Simulation summary

With PBEsol+U, we obtain for the (1 0 0) surface plane of Cs2UO4 (I4/mmm) (slab thickness = 10.9 Å) a calculated band gap of 1.9 eV. Calculations on KBaBi (P63/mmc) with PET-MAD-S 1.6 (machine-learned potential) (remark: without LO-TO splitting) yield a highest zone-center phonon frequency of 131 cm⁻¹. Calculations on Hf substituting for Zr in ZrTa3C4 (Pmmm) (1 in 4) with optB88-vdW yield a density of states within about 0.4 eV of the Fermi level of 0.319 states/eV per atom. With DFT-PBEsol, we obtain for NaHClBr (Cm) (remark: without LO-TO splitting) a highest zone-center phonon frequency of 1224 cm⁻¹. Calculations on YAg6Al4 (P-6m2) with hybrid DFT (HSE06) yield a density of states within about 0.4 eV of the Fermi level of 0.292 states/eV per atom. With DFT-PBEsol, we obtain for the neutral point defect Ag_i in Mg3Y3AuAgCu (P3) (27-atom simulation cell) a density of states within about 0.4 eV of the Fermi level of 0.716 states/eV per atom. Calculations on the (1 0 0) surface plane of USbSe (P4/nmm) (slab thickness = 4.1 Å) with PBEsol+SOC yield a net magnetic moment of 0.9 μB per atom. With hybrid DFT (HSE06), we obtain for the neutral point defect V_B (4-fold site) in CeNiB4 (I4/mmm) (vs. pure elements, 24 atoms/cell) (remark: doubtful: it includes the strain energy of another functional's geometry) a formation energy of 3.0 eV. Calculations on the neutral point defect H_i in NaSrLaBr6 (P3) (27-atom simulation cell) with DFT (r2SCAN) (remark: doubtful: two programs disagree under PBEsol) yield a largest spin moment on one atom of 0.571 μB. With DFT-PBEsol, we obtain for Al2VO5 (Cmcm) a net magnetic moment of 0.1 μB per atom. Calculations on In2NSb (Pmc21) with N12 yield a formation energy of 0.3 eV per atom. Calculations on the point defect Mg_Mn in full-Heusler MnCu2In (1 of 8 replaced) with DFT (r2SCAN) (remark: doubtful) yield a net spin moment of the cell of 28.44 μB. Calculations on the (1 0 1) surface plane of YGeS (P4/nmm) (slab thickness = 10.3 Å) with rMS-RPBEl (remark: doubtful: it includes the strain energy of another functional's geometry) yield a surface energy of 0.8 J/m². Calculations on MgSc3In (Cmcm) with vdW-DF3-opt1 yield a density of states within about 0.2 eV of the Fermi level of 1.264 states/eV per atom. Calculations on the (11-20) surface plane of TlNiGaF6 (P312) (slab thickness = 10.4 Å) with hybrid DFT (HSE06) yield an ionization potential of 8.3 eV. With hybrid DFT (HSE06), we obtain for Pt3Al (I4/mcm) a density of states within about 0.4 eV of the Fermi level of 0.391 states/eV per atom. Measurements on NaMnCl3 (R-3) find a formation enthalpy of -214.5 kcal/mol (298 K, solution calorimetry). Calculations on NaMnCl3 (R-3) with DFT-PBEsol yield a formation energy of -1.4 eV per atom. Calculations on the point defect Ga_Si in CoPdSi (P4/nmm) (1 of 8 replaced) with hybrid DFT (HSE06) yield a density of states within about 0.4 eV of the Fermi level of 0.154 states/eV per atom and a largest spin moment on one atom of 1.577 μB. Calculations on the (0 0 1) surface plane of Fe4Al3 (I4/mmm) (slab thickness = 9.8 Å) with hybrid DFT (HSE06) (remark: doubtful) yield a work function of 3.7 eV. With DFT (r2SCAN), we obtain for the (1 1 0) surface plane of BeCd2O3 (Cmc21) (slab thickness = 15.0 Å) an electron affinity of 4.8 eV. With DFT (r2SCAN), we obtain for the (1 1 0) surface plane of Nb3SiN (Cmcm) (slab thickness = 12.5 Å) a mean distance to the nearest neighbour of 2.211 Å, a distance between the film's outermost nuclei of 11.59 Å and a shortest distance between two atoms of 2.040 Å. With optB86b-vdW, we obtain for CoPtNi2 (I4/mmm) (remark: doubtful: it includes the strain energy of another functional's geometry) a formation energy of 0.0 eV per atom. With MVS, we obtain for the point defect Si_Al in InGaAlSb3 (Amm2) (1 of 4 replaced) a density of states within about 0.4 eV of the Fermi level of 0.293 states/eV per atom. With hybrid DFT (HSE06), we obtain for a neutral Ag interstitial in Ca3Y3AgS8 (R-3m) (30-atom cell) a calculated widest gap near the Fermi level of 1.020 eV and a calculated gap between filled and empty levels of 0.000 eV. With BLYP, we obtain for the neutral point defect La_In (site 1 of 2) in CaLaNi4In2 (Pmm2) (32-atom simulation cell) a density of states within about 0.4 eV of the Fermi level of 0.729 states/eV per atom. With rVV10, we obtain for Pd (R-3m) a density of states within about 0.2 eV of the Fermi level of 2.286 states/eV per atom and a mean Fermi velocity of 2.299 10⁵ m/s. With DFT (r2SCAN), we obtain for Cd substituting for Sc in ScAlO3 perovskite (Pnma) (1 in 8) a net spin moment of the cell of 1 μB and a largest spin moment on one atom of 0.156 μB. Calculations on TeSe2 (R-3m) with HSE06+D3 yield a calculated band gap of 0.5 eV. With DFT (r2SCAN), we obtain for the point defect K_Sr in Sr3Pt (P312) (1 of 18 replaced) a density of states within about 0.4 eV of the Fermi level of 0.547 states/eV per atom. Calculations on the point defect Cl_Se (next to 1 Mn and 2 P) in MnPSe4 (C2/m) (1 of 24 replaced) with r2SCAN+rVV10 yield a density of states within about 0.4 eV of the Fermi level of 0.295 states/eV per atom, a spin polarisation near the Fermi level of 35.14 %, a net spin moment of the cell of 14.12 μB and a largest spin moment on one atom of 3.226 μB. With vdW-DF, we obtain for Nb substituting for Bi in Bi2Si3O9 (P63/m) (1 in 4) a net spin moment of the cell of 2 μB and a largest spin moment on one atom of 1.553 μB. Calculations on Fe6Co (R-3m) with hybrid DFT (HSE06) yield a density of states within about 0.4 eV of the Fermi level of 0.422 states/eV per atom, a spin polarisation near the Fermi level of -50.94 % and a largest spin moment on one atom of 3.019 μB.